Calculated properties

Compound; Space group; Case; experiment; Method; Remark; Result
tetragonal Ti₄O₅ (titanium oxide); I4/m; +2% (001) biaxial strain, out-of-plane dimension fixed; -; DFT (LDA); -; density of electronic states g(E) within roughly 0.2 eV on either side of the Fermi level 0.494 states/eV per atom
orthorhombic In₂Ga₂SbTe₃; Imm2; -; -; DFT (LDA); -; density of electronic states g(E) within roughly 0.2 eV on either side of the Fermi level 0.341 states/eV per atom
hexagonal intermetallic Mg₃La₃NiPd₂; P6̄2m; -; -; DFT-r2SCAN; -; density of electronic states g(E) within roughly 0.2 eV on either side of the Fermi level 0.741 states/eV per atom
GeSnC; Ima2; at 9 GPa; -; DFT-r2SCAN; -; density of electronic states g(E) within roughly 0.2 eV on either side of the Fermi level 0.347 states/eV per atom
rhombohedral SrLa₂TaO₆ (strontium lanthanum tantalum oxide); R3̄; -; -; DFT-PBEsol; -; density of electronic states g(E) within roughly 0.2 eV on either side of the Fermi level 0.473 states/eV per atom
cubic FeNbF₆ (iron niobium fluoride); Fm3̄m; under 1.5 GPa; -; DFT-PBEsol; -; "density of electronic states g(E) within roughly 0.2 eV on either side of the Fermi level 0.579 states/eV per atom; spin polarization near EF -100 %; maximum spin magnetic moment on a single atom 3.494 Bohr magnetons"
hexagonal WC (tungsten carbide); P6₃/mmc; -; "WC (P-6m2): shear modulus 262 GPa (298 K), Young's modulus 700 GPa (single crystal, whisker, along its axis), longitudinal speed of sound 7060 m/s (ceramic, hot-pressed armor-grade); WC (hexagonal, P-6m2): Poisson's ratio 0.22"; DFT (LDA); -; "density of electronic states g(E) within roughly 0.2 eV on either side of the Fermi level 0.278 states/eV per atom; arithmetic mean of the Voigt and Reuss shear moduli 274.7 GPa; VRH Young's modulus 677.0 GPa; total energy with respect to the WC structure type 208.7 meV/atom; Poisson's ratio (Voigt–Reuss–Hill average) 0.232; polycrystalline P-wave velocity 7.039 km/s"
rhombohedral PdIn₂SnO₆ (palladium indium tin oxide); R3; -; -; r²SCAN+rVV10; -; density of electronic states g(E) within roughly 0.2 eV on either side of the Fermi level 0.704 states/eV per atom
tetragonal LaNiO₂ (lanthanum nickel oxide); P4/mmm; under 5 GPa; -; LAK; -; "density of electronic states g(E) within roughly 0.2 eV on either side of the Fermi level 0.117 states/eV per atom; spin polarization near EF 58.96 %; maximum spin magnetic moment on a single atom 1.013 Bohr magnetons"
Li2AuBi; Cmcm; -; -; DFT-PBEsol; -; density of electronic states g(E) within roughly 0.2 eV on either side of the Fermi level 0.142 states/eV per atom
orthorhombic intermetallic Cu₂InSn; Pmmn; initial space group P21/m; -; DFT-PBEsol; -; "density of electronic states g(E) within roughly 0.2 eV on either side of the Fermi level 0.341 states/eV per atom; energy per atom referenced to the Pmmn structure 0.00 meV/atom"
rhombohedral VSb₂S₆; R3; -; -; r²SCAN+D3(BJ); -; density of electronic states g(E) within roughly 0.2 eV on either side of the Fermi level 0.379 states/eV per atom
W2Ru7Ni; P3m1; -; -; v2-sregTM; -; density of electronic states g(E) within roughly 0.2 eV on either side of the Fermi level 0.901 states/eV per atom
Ni3AuS; Pm-3m; -; -; DFT-HSE06; doubtful; density of electronic states g(E) within roughly 0.2 eV on either side of the Fermi level 0.276 states/eV per atom
monoclinic Cu₅Ge (copper germanide); C2/m; -3.6% (100) biaxial strain, out-of-plane dimension fixed; -; DFT-r2SCAN; -; "density of electronic states g(E) within roughly 0.2 eV on either side of the Fermi level 0.265 states/eV per atom; mean in-plane normal stress in the tension-positive convention -15.39 GPa"
orthorhombic intermetallic RhCo₃; Imm2; -; -; DFT-PBEsol; -; "density of electronic states g(E) within roughly 0.2 eV on either side of the Fermi level 1.053 states/eV per atom; avg. Fermi velocity vF 2.875 10⁵ m/s; spin polarization near EF -28.82 %; maximum spin magnetic moment on a single atom 1.714 Bohr magnetons; magnetocrystalline anisotropy energy (positive for an easy axis) -0.046 meV/atom; Ku -0.651 MJ/m³"